formula & symmetry & functional & remark & ΔE$_f$ [eV per atom] \\
\hline
TaTiC & Cm & GGA-PBEsol & - & -0.62 \\
SrCuO$_6$I & P312 & r2SCAN+D4 & - & -1.26 \\
InGaAsSb & Pmn2$_1$ & AM05 & doubtful: it includes the strain energy of another functional's geometry & -0.17 \\
NaBaHgSb & F-43m & PET-OMAD-S (machine-learned potential) & - & -0.65 \\